First-principles data

Q: What does r²SCAN give for Ti4NbCo in P4/mmm?
A: The volume is 16.0 Å³ per atom.

Task: estimate the HSE result for orthorhombic Al2 Ga1 In1 P1 Sb3 in #38.
Answer: volume 28.3 Å³ per atom